Calculated properties

We ran PET-OMAD-S (machine-learned potential) on an In atom occupying a Zn lattice site (InZn) (6-fold site) in rhombohedral Ca$_3$PtZn$_8$ [R-3m] (substituted fraction x = 1/32) and found that its substitution energy is 0.24 eV.
When the trigonal NiCuSb$_2$(11-20) surface [P-3m1] (8.1 Å slab) is calculated with DFT (PBEsol), the theoretical energy gap is 0.00 eV.